Computed values

Formula	Functional	Remark	ΔE_ZPE upon adsorption [eV]	net QTAIM charge on the adsorbate [e]	ΔΦ upon adsorption (1 adsorbate per 1.75 nm²) [eV]	top harmonic vibrational frequency of the adsorbed species [cm^-1]
Mo(N(CH3)2)4 adsorbed on Mo(110)	rev-vdW-DF2	some starts fell apart, so it may be short-lived	0.04	-0.92	-1.25	3045